According to PBEsol, NiFe [R-3m] (+2% uniaxial strain along [11-20]) has a c of 12.18 Å, a D_calc of 8.795 g/cm3, an average nearest-neighbor distance ⟨d_NN⟩ of 2.462 Å, a shortest bond length from Fe to its first coordination sphere of 2.462 Å, a longest Fe–neighbour distance in the first coordination sphere of 2.518 Å and an average transverse strain of -0.645 %. As measured, unstrained NiFe (tetrataenite, P4/mmm) has a density of 8.275 g/cm³ (calculated from cell).
According to EAM (force field), Zr5CuPb3 [P63/mcm] (under 2 GPa) (remark: doubtful: it relaxed to a cell whose proportions differ from the given one's by over 8%) has a lowest zone-center optical phonon frequency (negative if imaginary) of -51.20 cm-1.
According to PBEsol, hcp Co [P63/mmc] has an a of 2.454 Å, a c of 3.961 Å, a D_calc of 9.472 g/cm3 and an average nearest-neighbor distance ⟨d_NN⟩ of 2.435 Å. Experimentally, Co (P63/mmc) has a = 2.51, c = 4.09 Å (hcp, 298 K) and a density of 8860 kg/m³ (at STP).
At the SevenNet-l3i5 (machine-learned potential) level, PdAu3 [C2/m] shows a mean atomic volume of 17 Å³/atom.
At the PBE level, InAlNSb [R3m] (+1.5% shear strain between [0001] and [1-100]) shows an average nearest-neighbor distance ⟨d_NN⟩ of 2.174 Å, a shortest bond length from Al to its first coordination sphere of 1.868 Å and a longest Al–neighbour distance in the first coordination sphere of 1.868 Å.
According to PBEsol, CdCoO2 [R-3m] ((0001) biaxial strain, ε = +3.6%) has a mean atomic volume of 11 Å³/atom.
At the HSE06 level, YGa2N3 [P-3m1] shows a calculated energy gap of 2.3 eV.
At the r2SCAN level, NaNiZrO4 [Imma] shows a net magnetic moment μ of 0.1 μ_B/atom.
According to PBE, Ga3PNSb [P3m1] (remark: doubtful: it includes the strain energy of another functional's geometry) has an E_f of 0.0 eV/atom.
At the PBE level, Rh3Cu3Al2 [R-3m] (under 8 GPa) shows a mean atomic volume of 13 Å³/atom.
According to HSE06@PBE, WO3 [P-421m] has a calculated energy gap of 2.9 eV. Experimentally, WO3 (phase not stated) has a band gap of 2.6 eV (direct).
At the LDA level, Cu5NiSn2 [Pmm2] shows an electronic DOS in a window of about ±0.2 eV centered on the Fermi energy of 0.341 states/eV per atom.
At the rev-vdW-DF2 level, MnPS3 [C2/m] (+3% biaxial strain in the (001) plane) shows a longest S–neighbour distance in the first coordination sphere of 2.060 Å and a strain perpendicular to the (001) plane of -1.195 %.
At the revTPSS level, Li2FeO2 [P-3m1] (remark: doubtful: it includes the strain energy of another functional's geometry) shows an E_f of -1.5 eV/atom.
At the PET-MAD-S 1.6+D3(BJ) (machine-learned potential) level, Ga2TeSe [P-6m2] shows an E_f of -0.5 eV/atom.
At the r2SCAN+rVV10 level, TiMoAlC [P-3m1] shows a lowest zone-center optical phonon frequency (negative if imaginary) of 96.95 cm-1.